Computed values

Compound	Space group	Case	expt.	Functional	Result
rhombohedral Al4C3	No. 166	substitutional Mn on the Al site (Mn_Al) (site 2 of 2), substitution level 1/16	undoped Al4C3 (R-3m): band gap = 3.0 eV (approximate value)	r²SCAN	theoretical maximum gap around the Fermi energy 0.889 eV; theoretical energy gap between occupied and unoccupied states 0.000 eV
Bi2STeI2	-	sheet	-	r²SCAN	theoretical maximum gap around the Fermi energy 1.734 eV; theoretical energy gap between occupied and unoccupied states 1.734 eV
magnesium zinc sulfide (MgZn2S3)	No. 36	(100)-oriented surface, 17.4 Å slab	-	r²SCAN	surface energy 0.49 J/m2
HfN	P63/mmc	(10-10) surface, 8.1 Å film	-	r²SCAN	mean nearest-neighbour distance 2.212 angstrom; separation of the film's two opposite outermost atomic planes 6.811 angstrom; minimum atomic pair distance r_min 2.176 angstrom